Simulation summary

We ran LDA on ScMnRuSi2 (I-4m2) (remark: doubtful: it includes the strain energy of another functional's geometry) and found that its energy of mixing from ScMn2Si2 and ScRu2Si2 in the I4/mmm structure is 27.22 meV/atom.
When Sc2Mn3RuSi4 (C222) is calculated with PBEsol (remark: doubtful: it relaxed to a cell whose proportions differ from the given one's by over 8%), the energy of mixing from ScMn2Si2 and ScRu2Si2 in the I4/mmm structure is 21.44 meV/atom, the Poisson's ratio (Hill average) is 0.329, the longitudinal speed of sound in a polycrystal is 6.676 km/s, the transverse speed of sound in a polycrystal is 3.371 km/s and the elastic Debye temperature is 461.1 K.